Simulation summary

| crystal | space group | method | result |
|---|---|---|---|
| La4O5Te | P-3m1 | DFT-r2SCAN | ρ<sub>calc</sub> 6.56 g/cc; cohesive energy (E<sub>coh</sub>) 6.64 eV atom⁻¹ |
| AuNa<sub>2</sub>As | Cmcm, no. 63 | r2SCAN+rVV10 | ρ<sub>calc</sub> 6.01 g/cc; E<sub>hull</sub> (compound itself excluded from the hull) -76 meV atom⁻¹; cohesive energy (E<sub>coh</sub>) 2.84 eV atom⁻¹ |